First-principles data

According to r2SCAN, Mo at the Σ11 (113)[1-10] symmetric tilt grain boundary in fcc Ir (substituting for Ir, 8.16 solute atoms per nm²) (remark: the solute's site lies off the boundary plane) has a shortest Mo-Ir distance of 2.64 Å, a shortest Mo-Mo distance of 2.72 Å, a Bader charge of the Mo solute of 1.02 e and an expansion normal to the boundary, relative to the clean one of 0.05 Å.